Calculated properties

At the PBEsol on HSE06 geometries level, the scandium-carbon pair (Sc<sub>Si</sub>–C<sub>i</sub>) in 4H-SiC (4H polytype, charge -2, spin 1/2, on the quasi-cubic site of Si, about Cs symmetry, nucleus: Si with 4 C at 1.73 to 1.88 Å, 1.73 Å from the atom with the most spin, mean of 2 alike) (remark: the isotropic part lacks core polarization) shows an isotropic ²⁹Si hyperfine coupling a of 9.10 MHz and an axial ²⁹Si hyperfine coupling b (A∥ = a + 2b) of -1.05 MHz.
According to PBEsol on HSE06 geometries, Mg on Si's site next to P on Si's site in beta-Si3N4 in P63/m (charge +1, spin 1, about C1 symmetry, nucleus: Si with 4 N at 1.72 to 1.74 Å, 1.74 Å from the atom with the most spin) (remark: the isotropic part lacks core polarization) has an isotropic ²⁹Si hyperfine coupling a of 10.8 MHz and an axial ²⁹Si hyperfine coupling b (A∥ = a + 2b) of -0.12 MHz.
At the DD-PBE0 on HSE06 geometries level, the phosphorus-vacancy pair (P<sub>Si</sub>–V<sub>Zr</sub>) in zircon-type ZrSiO<sub>4</sub> (charge 0, spin 1/2, about C1 symmetry, nucleus: Si with 4 O at 1.60 to 1.70 Å, 1.7 Å from the atom with the most spin) (remark: this charge is never the stable one; the isotropic part lacks core polarization) shows an isotropic ²⁹Si hyperfine coupling a of 32.8 MHz and an axial ²⁹Si hyperfine coupling b (A∥ = a + 2b) of -1.02 MHz.
At the DD-PBE0 on HSE06 geometries level, the silicon-hydrogen pair (Si<sub>Hf</sub>–H<sub>i</sub>) in zircon-type HfSiO<sub>4</sub> (charge +2, spin 1/2, about C1 symmetry, nucleus: Si with 5 O at 1.68 to 1.92 Å and 1 Si at 2.51 Å, part of the defect, 3.18 Å from the atom with the most spin) (remark: the isotropic part lacks core polarization) shows an isotropic ²⁹Si hyperfine coupling a of 0.78 MHz and an axial ²⁹Si hyperfine coupling b (A∥ = a + 2b) of -0.39 MHz.
At the PBEsol on HSE06 geometries level, Se on Si's site next to Se on Si's site in diamond cubic Si in Fd-3m (charge +1, spin 1/2, about D3d symmetry, nucleus: Si with 4 Si at 2.35 to 2.37 Å, 2.35 Å from the atom with the most spin, mean of 12 alike) (remark: probably depends on the cell's size; sensitive to the k-mesh; the isotropic part lacks core polarization) shows an isotropic ²⁹Si hyperfine coupling a of 2.54 MHz and an axial ²⁹Si hyperfine coupling b (A∥ = a + 2b) of -0.26 MHz.
According to PBEsol on HSE06 geometries, the magnesium-magnesium pair (Mg<sub>Si</sub>–Mg<sub>Si</sub>) in low quartz (SiO<sub>2</sub>) (charge -1, spin 1/2, about C1 symmetry, nucleus: Si with 4 O at 1.56 to 1.64 Å, 3.88 Å from the atom with the most spin) (remark: the isotropic part lacks core polarization) has an isotropic ²⁹Si hyperfine coupling a of -4.04 MHz and an axial ²⁹Si hyperfine coupling b (A∥ = a + 2b) of -0.87 MHz.
At the r²SCAN on HSE06 geometries level, Pd on Si's site in zinc-blende SiGe in F-43m (an ordered alloy, charge -1, spin 1/2, about C1 symmetry, nucleus: Si with 4 Ge at 2.40 to 2.41 Å, 3.99 Å from the atom with the most spin, mean of 2 alike) (remark: not the lowest state that a search found; the ground state is unsure; sensitive to the k-mesh; rough, as it's sensitive to the k-mesh; the isotropic part lacks core polarization) shows an isotropic ²⁹Si hyperfine coupling a of -25.3 MHz and an axial ²⁹Si hyperfine coupling b (A∥ = a + 2b) of -2.94 MHz.
According to DD-PBE0 on HSE06 geometries, the silicon–vacancy pair (Si<sub>C</sub>–V<sub>C</sub>) in C in Fd-3m, #227 (charge -1, spin 1/2, about C2h symmetry, nucleus: Si with 6 C at 1.95 to 1.98 Å, part of the defect, 1.98 Å from the atom with the most spin) (remark: the isotropic part lacks core polarization) has an isotropic ²⁹Si hyperfine coupling a of 73.0 MHz and an axial ²⁹Si hyperfine coupling b (A∥ = a + 2b) of -2.36 MHz.